## U4ReOsAl6 [P-3m1], +4.5% uniaxial strain along [0001], other dimensions held
DFT (PBEsol) results
magnetic moment: 0.7 μB per atom

## orthorhombic VTi₂HfO₈ [No. 21], (100)-plane biaxial strain: +0.8%
DFT-LDA results
magnetic moment: 0.1 μB per atom

## cubic Fe₁₃Ge₃ [No. 221], uniaxial strain ∥ [111]: +3%, transverse dimensions constant
DFT (PBEsol) results
magnetic moment: 1.6 μB per atom

## Cr4Al3 [I4/mmm], +1.6% biaxial strain in the (001) plane
TASK results
magnetic moment: 1.3 μB per atom

## GdCu2 [Imma], +3% biaxial strain in the (001) plane, other dimensions held
DFT (PBEsol) results
magnetic moment: 2.4 μB per atom

## tetragonal SnCoAg₂S₄ [No. 82], (001)-plane biaxial strain: +1%
AK13 results
magnetic moment: 0.0 μB per atom

## trigonal CrNb₂Ta₃C₆ [No. 156]
DFT (PBEsol) results
magnetic moment: 0.1 μB per atom

## orthorhombic Cu₃Pt₂Co [No. 47], (001)-plane biaxial strain: +0.5%
WC results
magnetic moment: 0.4 μB per atom

## Zr3CrIn2C2 [P3m1]
DFT (PBEsol) results
magnetic moment: 0.2 μB per atom

## monoclinic Ni₃Pt₄Ir₂Fe₃ [No. 10]
EV93 results
magnetic moment: 1.2 μB per atom

## trigonal IrLiRbCl₆ [No. 163]
HSE06 hybrid DFT results
magnetic moment: 0.1 μB per atom

## orthorhombic Ni₃Ir₂CoGeSi₅ [No. 25]
rMS-RPBEl results
magnetic moment: 0.0 μB per atom

## trigonal MnBa₂O₃ [No. 164]
DFT (PBEsol) results
magnetic moment: 0.8 μB per atom

## trigonal VTiHfTe₆ [No. 156]
TM results
magnetic moment: 0.1 μB per atom

## cubic Ir₃Cr [No. 221], shear strain of +1.5% between the [110] and [001] directions
OFR2 results
magnetic moment: 0.3 μB per atom

## hexagonal PdGdGe [No. 189]
PBEsol+SOC results
magnetic moment: 2.4 μB per atom

## cubic Ru₈Mn₄SbAs₃ [No. 221], uniaxial strain ∥ [001]: -2.25%, transverse dimensions constant
BEEF-vdW results
magnetic moment: 1.0 μB per atom

## Sc2HfTiRu2Co2 [P4mm], +3.38% shear strain between [001] and [110]
MGGAC results
magnetic moment: 0.1 μB per atom

## CoPt12Rh3 [P4/mmm]
r2SCAN meta-GGA results
magnetic moment: 0.2 μB per atom

## tetragonal Ni₂CoGe [No. 123]
HSE06 hybrid DFT results
magnetic moment: 0.4 μB per atom

## trigonal Al₂Fe₃Si [No. 164], (0001)-plane biaxial strain: +2%
WC results
magnetic moment: 0.1 μB per atom

## Cu2NCl [P-6m2]
rev-vdW-DF2 results
magnetic moment: 0.2 μB per atom

## paramontroseite vanadium dioxide, under uniaxial strain of -2% in the [001] direction
r2SCAN meta-GGA results
magnetic moment: 0.3 μB per atom

## DyZnSi [P-6m2]
HSE06 hybrid DFT results
magnetic moment: 1.7 μB per atom